glassy Ga<sub>2</sub>O<sub>3</sub>, nearest metal to an H on metal at an O vacancy holding two H (charge +2) by r2SCAN ΔSCF (remark: not checked against measurements; a learned potential made the glass; without the cell's charged background, about 0.2 eV higher per unit of positive charge) → core-level Ga 2p binding-energy shift (relative to its element's mean in the defect-free film, mean over 4 sites where that is Ga) 0.34 eV, core-level Ga 2p binding-energy shift (relative to its element's mean in the defect-free film, lowest of 4 sites where that is Ga) -0.01 eV, core-level Ga 2p binding-energy shift (relative to its element's mean in the defect-free film, highest of 4 sites where that is Ga) 0.61 eV
glassy InGaZnO<sub>4</sub>, In atom (bonded to 5 O; 2.98 Å from the defect) at an O vacancy (charge +2; the missing O was bonded to 1 In, 1 Ga and 1 Zn; nearest metals In at 2.1 Å, Ga at 2.3 Å, Zn at 2.4 Å, In at 3.0 Å and In at 3.4 Å) by r2SCAN (remark: not checked against measurements; a learned potential made the glass; without the cell's charged background, about 0.2 eV higher per unit of positive charge; with the core hole its sign may differ) → initial-state In 1s binding-energy shift (relative to its element's mean in the defect-free film) 0.60 eV, initial-state In 1s binding-energy shift (relative to the same atom without the defect) 0.21 eV
wurtzite AlN with Zn on 16.7% of the cation sites and Hf on 16.7% of the cation sites, (0001) film at -3% biaxial strain, one quasi-random Al32Zn8Hf8N48 cell, single domain by r2SCAN (remark: not checked against measurements) → piezoelectric constant e33 1.30 C/m², piezoelectric constant e31 -0.76 C/m², piezoelectric constant e15 -0.52 C/m², piezoelectric constant e31,f of a clamped film -1.25 C/m²
bare W(110), H2O adsorbed on a full inhibitor layer of butylphosphonic acid (bound by BuPO3H2 → PC4H10O3* + ½ H2; 5.4 per nm²), 1.48 nm² cell by r2SCAN+rVV10 → shortest distance from the molecule's O to the surface's W 2.22 Å, shortest distance from the molecule's O to the surface's H 1.39 Å, shortest distance from the molecule's H to the surface's O 1.44 Å, elongation of the molecule's most stretched O-H bond on adsorption 6 %, net Bader charge of the adsorbed molecule 0.02 e
CH<sub>3</sub>O* dissociation into HCHO* and H* on the Si-terminated C49-TiSi<sub>2</sub>(021) surface (a < c < b) by harmonic transition-state theory on r2SCAN+rVV10//rev-vdW-DF2 (remark: the same calculation in rev-vdW-DF2 missed its lab check on barriers) → log10 of the forward rate constant in s⁻¹ (200 °C) -5.5, log10 of the forward rate constant in s⁻¹ (300 °C) -2.5, log10 of the forward rate constant in s⁻¹ (400 °C) -0.4
one Cu atom on free-standing monolayer 1H-WS2 with two neighbouring empty S columns by rev-vdW-DF2 on r2SCAN+rVV10 geometries (remark: not checked against measurements) → barrier to pass through the sheet from where it lands 2.13 eV
gas-phase dissociative ionization e⁻ + Ir(C5Me5)(CO)2 → Ir(C5Me5)(CO)⁺ + CO + 2 e⁻ by PBE0-D3(BJ)//ωB97X-D3(BJ) (remark: not checked against measurements) → thermochemical threshold energy at 0 K 9.14 eV
dissociation of adsorbed SiCl<sub>2</sub>F<sub>2</sub> into SiClF<sub>2</sub>* and Cl* on Si-terminated CoSi<sub>2</sub>(111) by rev-vdW-DF2 → Si-Cl distance in the transition state (breaking bond) 2.21 Å, magnitude of the transition state's imaginary frequency (rigid slab) 121 cm-1, net Bader charge on the adsorbate in the transition state -0.21 e, zero-point correction to the forward barrier -0.03 eV
La-substituted polar orthorhombic ZrO<sub>2</sub> with La on 12.5% of cation sites and 3.12% of the O sites vacant to compensate it, (001) film, ε<sub>xx</sub> = ε<sub>yy</sub> = 0%, single SQS cell (Zr<sub>28</sub>La<sub>4</sub>O<sub>62</sub>) by HSE06 on r2SCAN+rVV10 geometries (remark: not checked against measurements; the polar phase is strongly distorted) → calculated band gap (counting any defect levels) 5.16 eV
amorphous Al2O3 with 7.2 OH per nm², reaction O-H* + MoF6 → O-MoF5* + HF at a full inhibitor layer of (dimethylamino)trimethylsilane (bound by SiMe3(NMe2) + H* → SiC3H9* + C2H7N; 2.7 per nm²), less one molecule per cell,, 1.11 nm² cell, gas at 10 Pa by transition-state theory on r2SCAN+rVV10 (remark: not checked against measurements; one patch of a glass that a learned potential made; the slab has a lower form; with estimated vibrations) → log10 of the net rate per site in s⁻¹, ignoring competing reactions (250 °C) 2.9, log10 of the net rate per site in s⁻¹, ignoring competing reactions (400 °C) 2.1, log10 of the net rate per site in s⁻¹, ignoring competing reactions (550 °C) 1.6
orthorhombic Cu1 Si1 Ti1 in Pnma, r²SCAN geometry, b < a < c setting by HSE06 → mean Fermi velocity 3.62 ×10⁵ m/s
shorted thin-film capacitor of wurtzite-structured AlN(0001) with O-terminated RuO<sub>2</sub>(100) as top and bottom electrodes, 8 cation planes thick, rutile RuO2 strained to fit the film, single domain, planes counted from the interface that the polarization points away from by r2SCAN+rVV10 (remark: not checked against measurements; an electrode reconstructed; an interface reacted) → out-of-plane polar cation-anion offset in cation plane 7 0.56 Å, out-of-plane polar cation-anion offset in cation plane 8 0.39 Å
rutile TiO<sub>2</sub>, Na at an interstitial site (Na<sub>i</sub>), best-case growth conditions for incorporation, μ_Na = -1.44 eV with the elemental standard state as zero by r2SCAN with HSE06 band edges + a polaron self-interaction correction (remark: a lower state may be missing; not checked against measurements) → formation energy with Fermi level at valence band top (charge 0) 2.75 eV
Pca2_1 HfO<sub>2</sub> (011) slab in vacuum (8 cation layers), c as the polar axis, uptake of 5 H<sub>2</sub>O per surface in a 37 Å² cell by one-shot HSE06 on r2SCAN+rVV10 orbitals and geometries (remark: the same calculation in r2SCAN+rVV10 missed its lab check; includes the effect of the field from its faces' net charge; rough, as the bare film leaves this phase) → energy change from the bare film (per H2O taken up, negative if favorable) -0.803 eV
InAs (F-43m) with 6.25% of the As atoms replaced by Te (1.1×10²¹ cm⁻³), ordered doping with neutral centers, lattice parameters constrained to undoped r2SCAN+rVV10 values, excluding spin-orbit coupling by TASK on r2SCAN geometries (remark: not checked against measurements; the sampled k-points may miss some valleys) → Fermi level above the conduction band edge 1.361 eV
pristine NiAl(110), surface Al atom (bonded to 6 Ni and 3 Al, and to O of the adsorbate; 0.2 Å above the adsorbate-free surface's top heavy atom; one of 2 alike) beside intact adsorbed Si(OEt)4, adsorbate coverage of 1.08 per nm² by RPBE ΔSCF on r2SCAN+rVV10 geometries (remark: its lab check passed, but had no case like this; partly dissociated, with a bond stretched by over 18%; its calibration, in a metal, may not carry over) → core-level Al 2p3/2 binding energy (from the Fermi level, calibrated to one measured line) 72.83 eV
gas-phase reaction MoCl5 + SiH(OSiH3)3 → Mo(Si(OSiH3)3)Cl4 + HCl, second reactant: a molecular model of a hydride; surface modeled: silica by PBE0-D3(BJ)//ωB97X-D3(BJ) (remark: not checked against measurements; the new group bends back onto the metal, which a surface may not allow) → reaction enthalpy at 298 K 19.0 kJ/mol
diamond cubic Si, Sb-vacancy complex (V<sub>Si</sub>–Sb<sub>Si</sub>), ground-state configuration along the migration path by PBEsol (remark: a rival form or path lies close; the same calculation in r2SCAN missed its lab check) → lowest principal value of the elastic dipole (positive if it expands the crystal) (charge -1, Fermi level at the valence band top) -21.2 eV, middle principal value of the elastic dipole (positive if it expands the crystal) (charge -1, Fermi level at the valence band top) -0.5 eV, highest principal value of the elastic dipole (positive if it expands the crystal) (charge -1, Fermi level at the valence band top) -0.5 eV
lone Ru ad-atom on Co(0001) by r2SCAN+rVV10 (remark: this method missed its lab check on metal adatoms) → adsorption energy from the free atom (negative if bound) -4.922 eV
the gas-phase ligand exchange Ru(C2H5)Cp(CO)2 + AlH3 → RuH(C2H5)(CO)2 + AlH2Cp by transition-state theory with Eckart tunneling on PBE0-D3(BJ)//ωB97X-D3(BJ) (remark: not checked against measurements) → log10 of the rate constant in cm³ molecule⁻¹ s⁻¹ (100 °C, high-pressure limit) -20.4, log10 of the rate constant in cm³ molecule⁻¹ s⁻¹ (200 °C, high-pressure limit) -18.8, log10 of the rate constant in cm³ molecule⁻¹ s⁻¹ (300 °C, high-pressure limit) -17.9, log10 of the rate constant in cm³ molecule⁻¹ s⁻¹ (400 °C, high-pressure limit) -17.2
otherwise clean Si(001)-2×1 with one P atom in the nearest top site of the same kind that isn't bonded to the site, reaction GeH3* → GeH2* + H* (decomposition of an adsorbed fragment; the group's H moves to a surface Si atom that is three or more bonds from its site, and its Ge atom bonds to a surface P atom that is two bonds from its site) at the two atoms of one dimer (Si-GeH3 and Si-H), 2.36 nm² supercell by r2SCAN+rVV10 (remark: a bare dimer is flat rather than buckled in some state) → length of the new H-Si bond in the product 1.49 Å, length of the new Ge-P bond in the product 2.42 Å
the aqueous oxidation of the Si-H bond of Si(SiH3)2F-H (a cluster model of silicon) by HO2⁻, 3 further explicit waters, etchant at 1 mol/L, multistep oxidation by ωB97M-V/SMD//B3LYP-D4 (remark: this method missed its lab check; no saddle was found, so a constrained structure stands in for it) → Gibbs energy of the first transition state relative to the separated reactants (Si-O forms, 25 °C) 16.2 kJ/mol
gas-phase reaction WO2Cl2 + SiH4 → WO2HCl + SiH3Cl by transition-state theory on r2SCAN-D4//PBE0-D3(BJ) (remark: not checked against measurements) → log10 of the rate per molecule in s⁻¹ under 100 Pa of the co-reactant (200 °C) -8.6, log10 of the rate per molecule in s⁻¹ under 100 Pa of the co-reactant (300 °C) -6.6, log10 of the rate per molecule in s⁻¹ under 100 Pa of the co-reactant (400 °C) -5.2
a single Rh adatom on bare AlN(10-10) by r2SCAN+rVV10 (remark: this method missed its lab check on barriers) → hopping diffusion barrier in the easiest direction 0.403 eV, hopping diffusion barrier in the second easiest direction 1.128 eV
amorphous Ga-Zn-O with Ga:Zn = 2:1, Ga atom (neighbours O at 1.84, 1.86, 1.96 and 1.99 Å; nearest metal Zn at 2.58 Å; 1.98 Å from the defect) at an O vacancy (charge +1; the missing O was bonded to 1 Ga and 2 Zn; nearest metals Zn at 1.5 Å, Ga at 2.0 Å, Zn at 2.8 Å, Ga at 3.0 Å and Zn at 3.1 Å) by LAK on r2SCAN geometries (remark: a learned potential made the glass; this form is never the stable one in HSE06) → net s spin on the atom (in its PAW sphere) 0.035 electrons, net p spin on the atom (in its PAW sphere) 0.066 electrons, net d spin on the atom (in its PAW sphere) 0.018 electrons
clean InN(10-10), reaction Sc (adatom) + In (top layer) → Sc (top layer) + In (adatom) (an adatom's exchange into the top layer), 1.61 nm² cell by RPBE//r2SCAN+rVV10 (remark: not checked against measurements) → reaction energy -1.72 eV
gas-phase reaction [AgCl]2 → 2 AgCl by a collision-limit estimate on ωB97M-V//PBE0-D3(BJ) (remark: not checked against measurements) → log10 of an upper bound on the high-pressure rate constant in s⁻¹ (200 °C) -3.1, log10 of an upper bound on the high-pressure rate constant in s⁻¹ (300 °C) 0.3, log10 of an upper bound on the high-pressure rate constant in s⁻¹ (400 °C) 2.7
Pt_3/ML-WS<sub>2</sub> (ML = monolayer), no chemical reaction with the support by r2SCAN+rVV10 (remark: this method missed its lab check) → energy of the heaped or upright form less the flat-lying form -0.67 eV
glassy In<sub>2</sub>O<sub>3</sub>, In atom (bonded to 5 O; to 6 O without the defect; 2.74 Å from the defect) at interstitial H (charge -1; as a hydroxyl; nearest metals In at 2.6 Å, In at 2.7 Å, In at 2.7 Å, In at 3.2 Å and In at 3.2 Å) by LAK on r2SCAN geometries (remark: such values missed their lab check, which had only other elements; a learned potential made the glass; it may ionize in a larger cell; metals trap two of the electrons, and in HSE06 such forms are almost never as stable as charge +1; includes a lasting rearrangement of the glass) → quadrupole coupling C_Q of ¹¹⁵In -266 MHz
alpha-GeTe in R3m, Na at an interstitial site (Na<sub>i</sub>) by r2SCAN+rVV10 with HSE06 band edges (remark: a lower state may be missing; the carriers may be the host's own; a further charge may be stable; this method missed its lab check) → only stable charge 1 e
reaction MoO2Br2(g) + 1/2 chd(g) → Mo(s) + 1/3 C6H6(g) + CO2(g) + 2 HBr(g), chd: 1,3-cyclohexadiene by optB88-vdW//rev-vdW-DF2 (remark: this method missed its lab check, putting depositions too far uphill) → electronic reaction energy 1.69 eV, reaction free energy with each gas at 1 bar (200 °C) 0.41 eV, reaction free energy with each gas at 1 bar (300 °C) 0.19 eV, reaction free energy with each gas at 1 bar (400 °C) -0.04 eV
hexagonal C1 Si1 in P6<sub>3</sub>mc, As_Si at the (4,4) quadruple Shockley stacking fault (4SSF) on (0001), 4H stacking, Zhdanov indices ordered towards the Si face, total charge +1 e by PBEsol on rescaled r2SCAN geometries (VASP) (remark: not checked against measurements; uncertain by about 0.01 eV from the potential step across the fault) → segregation energy (on the site nearest the fault plane, negative if bound, from the bulk's cubic site, from the side of the polar fault on which the guest's energy is lower) 0.130 eV, segregation energy (on the lowest site near the fault, negative if bound, from the bulk's cubic site, from the side of the polar fault on which the guest's energy is lower) 0.089 eV